Computed values

Boltzmann equation in r2SCAN, with Si's mass set to 65.4 gives ZnSiN2 (space group I-42d) (temperature: 300, mass of: Si, mass: 65.4) a share of the lattice thermal conductivity that is tunnelling between modes at 300 K by the Boltzmann equation in r2SCAN, with one element's mass changed of 0.41 %, a share of the heat-carrying phonons' scattering that is by four-phonon collisions at 300 K by the Boltzmann equation in r2SCAN, with one element's mass changed of 3.2 %, a free path beyond which half of the heat is carried at 300 K by the Boltzmann equation in r2SCAN, with one element's mass changed of 336.3 nm, a lattice thermal conductivity along a at 300 K by the Boltzmann equation in r2SCAN, with one element's mass changed of 57.74 W/(m K), a lattice thermal conductivity along b at 300 K by the Boltzmann equation in r2SCAN, with one element's mass changed of 57.74 W/(m K) and a lattice thermal conductivity along c at 300 K by the Boltzmann equation in r2SCAN, with one element's mass changed of 65.46 W/(m K).
Boltzmann equation in r2SCAN+rVV10, with Sn's mass set to 178.5 gives Pt2SnS6 (platinum tin sulfide) (space group P-31m) (temperature: 300, mass of: Sn, mass: 178.5) a share of the lattice thermal conductivity that is tunnelling between modes at 300 K by the Boltzmann equation in r2SCAN, with one element's mass changed of 0.40 %, a share of the heat-carrying phonons' scattering that is by four-phonon collisions at 300 K by the Boltzmann equation in r2SCAN, with one element's mass changed of 5.2 %, a free path beyond which half of the heat is carried at 300 K by the Boltzmann equation in r2SCAN, with one element's mass changed of 156.0 nm, a lattice thermal conductivity along a at 300 K by the Boltzmann equation in r2SCAN, with one element's mass changed of 43.30 W/(m K), a lattice thermal conductivity along b at 300 K by the Boltzmann equation in r2SCAN, with one element's mass changed of 43.30 W/(m K) and a lattice thermal conductivity along c at 300 K by the Boltzmann equation in r2SCAN, with one element's mass changed of 1.76 W/(m K).
Boltzmann equation in r2SCAN, with Nb's mass set to 181 predicts that ordered Ta0.5Nb1.5O3 (space group R-3) (temperature: 300, grain: 50, mass of: Nb, mass: 181.0) has a share of the lattice thermal conductivity that is tunnelling between modes at 300 K by the Boltzmann equation in r2SCAN, with one element's mass changed of 1.38 %, a share of the heat-carrying phonons' scattering that is by four-phonon collisions at 300 K by the Boltzmann equation in r2SCAN, with one element's mass changed of 1.5 %, a free path beyond which half of the heat is carried at 300 K by the Boltzmann equation in r2SCAN, with one element's mass changed of 137.7 nm, a lattice thermal conductivity along a at 300 K by the Boltzmann equation in r2SCAN, with one element's mass changed of 13.58 W/(m K), a lattice thermal conductivity along b at 300 K by the Boltzmann equation in r2SCAN, with one element's mass changed of 13.58 W/(m K) and a lattice thermal conductivity along c at 300 K by the Boltzmann equation in r2SCAN, with one element's mass changed of 14.72 W/(m K).
Boltzmann equation in r2SCAN, with Na's mass set to 7 gives Na2Ga3N3H2 (space group R3m) (temperature: 300, mass of: Na, mass: 7.0) a share of the lattice thermal conductivity that is tunnelling between modes at 300 K by the Boltzmann equation in r2SCAN, with one element's mass changed of 0.38 %, a share of the heat-carrying phonons' scattering that is by four-phonon collisions at 300 K by the Boltzmann equation in r2SCAN, with one element's mass changed of 5.1 %, a free path beyond which half of the heat is carried at 300 K by the Boltzmann equation in r2SCAN, with one element's mass changed of 71.7 nm, a lattice thermal conductivity along a at 300 K by the Boltzmann equation in r2SCAN, with one element's mass changed of 46.00 W/(m K), a lattice thermal conductivity along b at 300 K by the Boltzmann equation in r2SCAN, with one element's mass changed of 46.00 W/(m K) and a lattice thermal conductivity along c at 300 K by the Boltzmann equation in r2SCAN, with one element's mass changed of 3.39 W/(m K).
Boltzmann equation in r2SCAN, with Al's mass set to 69.7 predicts that Rb2ZnAlAs2Br (space group I-4m2) (temperature: 300, mass of: Al, mass: 69.7) has a share of the lattice thermal conductivity that is tunnelling between modes at 300 K by the Boltzmann equation in r2SCAN, with one element's mass changed of 8.27 %, a share of the heat-carrying phonons' scattering that is by four-phonon collisions at 300 K by the Boltzmann equation in r2SCAN, with one element's mass changed of 24.1 %, a free path beyond which half of the heat is carried at 300 K by the Boltzmann equation in r2SCAN, with one element's mass changed of 6.3 nm, a lattice thermal conductivity along a at 300 K by the Boltzmann equation in r2SCAN, with one element's mass changed of 1.84 W/(m K), a lattice thermal conductivity along b at 300 K by the Boltzmann equation in r2SCAN, with one element's mass changed of 1.84 W/(m K) and a lattice thermal conductivity along c at 300 K by the Boltzmann equation in r2SCAN, with one element's mass changed of 0.54 W/(m K).
Boltzmann equation in r2SCAN+rVV10, with Al's mass set to 70.5 predicts that wurtzite AlSb (space group P63mc) (temperature: 300, mass of: Al, mass: 70.5) has a share of the lattice thermal conductivity that is tunnelling between modes at 300 K by the Boltzmann equation in r2SCAN, with one element's mass changed of 0.08 %, a share of the heat-carrying phonons' scattering that is by four-phonon collisions at 300 K by the Boltzmann equation in r2SCAN, with one element's mass changed of 22.6 %, a free path beyond which half of the heat is carried at 300 K by the Boltzmann equation in r2SCAN, with one element's mass changed of 726.7 nm, a lattice thermal conductivity along a at 300 K by the Boltzmann equation in r2SCAN, with one element's mass changed of 36.14 W/(m K), a lattice thermal conductivity along b at 300 K by the Boltzmann equation in r2SCAN, with one element's mass changed of 36.14 W/(m K) and a lattice thermal conductivity along c at 300 K by the Boltzmann equation in r2SCAN, with one element's mass changed of 35.40 W/(m K).
Boltzmann equation in r2SCAN, with Rh's mass set to 27 predicts that RhBO3 (space group R-3c) (temperature: 300, mass of: Rh, mass: 27.0) has a share of the lattice thermal conductivity that is tunnelling between modes at 300 K by the Boltzmann equation in r2SCAN, with one element's mass changed of 0.86 %, a share of the heat-carrying phonons' scattering that is by four-phonon collisions at 300 K by the Boltzmann equation in r2SCAN, with one element's mass changed of 5.1 %, a free path beyond which half of the heat is carried at 300 K by the Boltzmann equation in r2SCAN, with one element's mass changed of 75.9 nm, a lattice thermal conductivity along a at 300 K by the Boltzmann equation in r2SCAN, with one element's mass changed of 70.47 W/(m K), a lattice thermal conductivity along b at 300 K by the Boltzmann equation in r2SCAN, with one element's mass changed of 70.47 W/(m K) and a lattice thermal conductivity along c at 300 K by the Boltzmann equation in r2SCAN, with one element's mass changed of 75.76 W/(m K).
Boltzmann equation in r2SCAN, with Si's mass set to 72.6 gives Re2SiO6 (space group P-31m) (temperature: 300, mass of: Si, mass: 72.6) a share of the lattice thermal conductivity that is tunnelling between modes at 300 K by the Boltzmann equation in r2SCAN, with one element's mass changed of 0.00 %, a share of the heat-carrying phonons' scattering that is by four-phonon collisions at 300 K by the Boltzmann equation in r2SCAN, with one element's mass changed of 1.0 %, a free path beyond which half of the heat is carried at 300 K by the Boltzmann equation in r2SCAN, with one element's mass changed of 135.5 nm, a lattice thermal conductivity along a at 300 K by the Boltzmann equation in r2SCAN, with one element's mass changed of 51.88 W/(m K), a lattice thermal conductivity along b at 300 K by the Boltzmann equation in r2SCAN, with one element's mass changed of 51.88 W/(m K) and a lattice thermal conductivity along c at 300 K by the Boltzmann equation in r2SCAN, with one element's mass changed of 44.27 W/(m K).